A (11-20)-oriented surface of rhombohedral FrLuSe2 (space group #166) (slab thickness = 4.1 Å) was studied in r²SCAN, where its E_vac − E_CBM equals 2.08 eV.

Within PET-MAD-S 1.6 (machine-learned potential), Pb4SnSe5 (space group C2/m) is found to have a formation energy per atom of -0.63 eV/atom.

A (010)-oriented surface of rhombohedral Pb2Cd2SnSe5 (space group #166) (slab thickness = 8.4 Å) was studied in mBEEF, where its VBM depth below vacuum equals 5.05 eV.

tetragonal ordered MgSn0.5Si0.5P2 (space group #82) was studied in evGW0@PBEsol, where its theoretical largest spacing between adjacent energy levels near the Fermi level equals 2.094 eV and its theoretical electronic gap between occupied and empty levels equals 2.094 eV.

Neutral silver on the aluminum site (site 3 of 3) in monoclinic YAg7Al5 (space group #5) (cell size N_atoms = 26) was studied in r²SCAN, where its density of electronic states g(E) within roughly 0.4 eV on either side of the Fermi level equals 0.308 states/eV per atom.

A neutral Ti vacancy in HfTi2C (space group Cmmm) (36-atom cell) was studied in SG4, where its density of electronic states g(E) within roughly 0.4 eV on either side of the Fermi level equals 0.911 states/eV per atom.

Within r²SCAN, neutral manganese on the nickel site (next to 4 Fe, 4 Mn, 2 Ni and 2 Pd) in monoclinic Mn2Fe4PdNi5 (space group #10) (24-atom supercell, referenced to the pure elements) (remark: doubtful: it relaxed to a cell whose proportions differ from the given one's by over 8%) is found to have a defect formation energy of 0.69 eV.

A (110)-oriented surface of tetragonal TiRuRhZn (space group #99) (slab thickness = 6.5 Å) was studied in r2SCAN+SOC, where its γ_surf equals 2.26 J/m^2.